First-principles data

| Crystal | Symmetry | Functional | Remark | Formation energy [eV per atom] | experiment |
|---|---|---|---|---|---|
| Ga2Sc | P6/mmm | rSCAN | doubtful: it includes the strain energy of another functional's geometry | -0.62 | - |
| tetragonal yttrium niobate | I41/a | DFT (PBEsol) | - | -3.27 | - |
| TiNiCu | I4mm | RPA@r2SCAN | - | -0.30 | - |
| NbSe4Tl3 | I-43m | DFT (LDA) | doubtful: it includes the strain energy of another functional's geometry | -0.47 | - |
| Ag2BeI4 | I-42m | vdW-DF3-opt2 | - | -0.62 | - |
| As2BeSi | Pna21 | SevenNet-0 (machine-learned potential) | - | -0.23 | - |
| CdHgMg2Te4 | I-4 | DFT (r2SCAN) | - | -0.71 | - |
| Mg3Zn3SiO8 | C2/m | optB88-vdW | doubtful: it includes the strain energy of another functional's geometry | -2.43 | - |
| SnZn3SSe3 | P3m1 | MACE-MPA-0 (machine-learned potential) | - | -0.60 | - |
| NbTi2SiC4 | P3m1 | WC | doubtful: it includes the strain energy of another functional's geometry | -0.07 | - |
| AsGa4NP2 | Amm2 | DFT (r2SCAN) | - | -0.32 | - |
| Hf2N2Zr | R-3m | rev-vdW-DF2 | - | -1.69 | - |
| As2GaIn3Sb2 | P3m1 | rev-vdW-DF2 | doubtful: it includes the strain energy of another functional's geometry | -0.08 | - |
| zirconium germanate | I41/a | MS-PBEl | - | -2.53 | - |
| CsFr2H4Pt2Rb | Amm2 | DFT (r2SCAN) | - | -0.35 | - |
| Au2HfTi | P4mm | DFT (LDA) | - | -0.54 | - |
| O4TaW | P-421m | DFT (PBEsol) | - | -2.31 | - |
| CaF6HgSr | Imm2 | SevenNet-l3i5 (machine-learned potential) | - | -3.14 | - |
| PtY | P63/mmc | DFT (LDA) | doubtful: it includes the strain energy of another functional's geometry | -1.19 | PtY (phase not stated): formation enthalpy -208 kJ/mol (298 K, high temperature calorimetry) |
| TaRuAl | I4mm | DFT (PBEsol) | - | -0.44 | - |
| BrFr2I5Rb4 | C2/m | DFT (r2SCAN) | - | -1.87 | - |
| SrLaAu2P2 | P-3m1 | DFT (r2SCAN) | - | -1.10 | - |
| Si5Ge3 | P-43m | TPSS | doubtful: it includes the strain energy of another functional's geometry | 0.03 | - |
| AgAuMg2 | I-4m2 | hybrid DFT (HSE06) | doubtful: it includes the strain energy of another functional's geometry | -0.39 | - |